r2SCAN+rVV10 gives the reaction [C5H8N2]H* + RuO4 → [C5H8N2]ORuO2(OH)* at a full inhibitor layer of 1,3-dimethylimidazol-2-ylidene (bound by IMe + H* → C5H9N2*; 0.7 per nm²) on amorphous SiO2 with 4.1 OH per nm² (1.45 nm² cell) (remark: not checked against measurements; one patch of a glass that a learned potential made; the slab has a lower form) an E_TS − E(separated reactants) of 0.43 eV, a surface reaction barrier starting from the adsorbed state of 1.12 eV and a reaction energy to the adsorbed products, relative to the separated reactants of -1.96 eV.